{"formula": "amorphous SiO2 with 4.1×10¹⁴ OH/cm²", "case": "reaction [C11H19O2]* + Ru(tmm)(CO)3 → [C11H19O2]Ru(tmm)(CO)2* + CO (Ru(tmm)(CO)3 = tricarbonyl(trimethylenemethane)ruthenium) at a full inhibitor layer of 2,2,6,6-tetramethyl-3,5-heptanedione (enol) (bound by Hthd + OH* → C11H19O2* + H2O; 1.4 per nm²), 1.45 nm² cell, gas at 10 Pa", "xc": "transition-state theory on rev-vdW-DF2//r2SCAN+rVV10", "remark": "not checked against measurements; an unconfirmed saddle; one patch of a glass that a learned potential made; the reference layer relaxed to a lower form; the slab has a lower form; with estimated vibrations", "log k (base 10, k in s⁻¹) for the surface reaction from the adsorbed state at 250 °C": -11.3}